| formula | space group | experimental value | method | remark | result |
|---|---|---|---|---|---|
| Na2W3Mo3S6 | P-6 | - | r²SCAN | - | net magnetization 0.00 Bohr magnetons per atom |
| chalcopyrite MgSiAs2 | I-42d, tetragonal | - | HSEsol | - | net magnetization 0.00 Bohr magnetons per atom |
| Al2 O8 P1 V1 | C2, monoclinic | - | r²SCAN+U | - | volume per atom 16.2 A^3/atom |
| Sn1 Te1 | Pm-3m, cubic | Sn1 Te1 (Fm-3m): formation enthalpy = -61.3 kJ/mol, or -0.318 eV/atom (298 K) | r²SCAN+rVV10 | - | ΔHf 0.00 eV atom⁻¹ |
| Hg2FeWO6 | Imm2 | - | r²SCAN+U | - | ΔHf -1.36 eV atom⁻¹ |
| ThNi2P2 | P4/nmm | - | r²SCAN | - | D_calc 9.04 g cm⁻³; decomposition energy (negative if stable) 44 meV atom⁻¹; cohesive energy (E_coh) 5.48 eV atom⁻¹; DOS at the Fermi level 0.43 per eV per atom |
| Tl3Fe2Br2Cl7 | C2/m | - | r²SCAN+U+rVV10 | - | D_calc 5.22 g cm⁻³; decomposition energy (negative if stable) 23 meV atom⁻¹ |
| B6 Cr1 Gd1 Ni1 | Imm2, orthorhombic | - | r²SCAN | - | shear elastic modulus 153 GPa; elastic modulus 371 GPa |
| H2 Hf2 O5 | P21/m, monoclinic | - | HSE06 | - | theoretical smallest direct gap 6.14 eV; D_calc 7.94 g cm⁻³; decomposition energy (negative if stable) 109 meV atom⁻¹ |
| Sb1 Se3 Tl3 | P213, cubic | - | r²SCAN+rVV10 | - | net magnetization 0.00 Bohr magnetons per atom |
| Rb2 Sc1 Se4 Sm1 | R-3m, rhombohedral | - | r²SCAN+rVV10 | 4f moments left out | net magnetization 0.00 Bohr magnetons per atom |
| As1 K1 Ti1 | P4/nmm, tetragonal | - | r²SCAN+rVV10 | - | D_calc 3.59 g cm⁻³; decomposition energy (negative if stable) 109 meV atom⁻¹; cohesive energy (E_coh) 3.67 eV atom⁻¹; DOS at the Fermi level 0.29 per eV per atom |
| Co1 Cu1 O6 Te2 | P21/c, monoclinic | - | r²SCAN | - | max. AM spin splitting 0.18 eV; average altermagnetic spin splitting 0.022 eV; energy gain of the most stable altermagnetic configuration over the lowest non-altermagnetic one 1.6 meV per magnetic atom |
| Ni4MnO5 | I4/mmm | - | r²SCAN+U | - | volume per atom 9.5 A^3/atom |
| Cl3 Mo1 | C2/m, monoclinic | Cl3 Mo1 (α, C2/m): density = 3.74 g/cm³ | PBE | - | D_calc 3.14 g cm⁻³; decomposition energy (negative if stable) 9 meV atom⁻¹; cohesive energy (E_coh) 3.59 eV atom⁻¹ |
| La3 Os1 | Pnma, orthorhombic | - | r²SCAN | - | D_calc 8.04 g cm⁻³; cohesive energy (E_coh) 5.14 eV atom⁻¹; DOS at the Fermi level 1.11 per eV per atom |
| Ge1 Ni3 Pt3 Si2 | P-62m, hexagonal | - | r²SCAN | - | volume per atom 12.9 A^3/atom |
| Al1 Ba3 H5 Si1 | R3m, rhombohedral | - | HSE06 | - | theoretical band gap 1.29 eV |
| Mg4VO5 | R-3m | - | r²SCAN | - | largest atomic magnetic moment 2.09 Bohr magnetons; magnetization 0.00 T; FM stabilisation energy against the most favourable competing order -368 meV per magnetic atom |
| Ba2 Ge3 Zn1 | P6/mmm, hexagonal | - | r²SCAN+rVV10 | - | D_calc 5.73 g cm⁻³; cohesive energy (E_coh) 3.67 eV atom⁻¹; DOS at the Fermi level 0.38 per eV per atom |
| Mn1 O3 Pb1 | Pnma, orthorhombic | - | r²SCAN+U | - | current spin polarization along the optimal direction 0.0 %; max. AM spin splitting 0.00 eV; average altermagnetic spin splitting 0.000 eV; energy gain of the most stable altermagnetic configuration over the lowest non-altermagnetic one -74.4 meV per magnetic atom |
| Ag1 Br6 Cs1 Pd1 | F-43m, cubic | - | r²SCAN+rVV10 | - | net magnetization 0.00 Bohr magnetons per atom |
| Cl5 Tl3 | P-42m, tetragonal | - | r²SCAN+rVV10 | - | ΔHf -0.97 eV atom⁻¹ |
| Br13 Tl5 | F23, cubic | - | HSE06 | - | theoretical band gap 2.09 eV |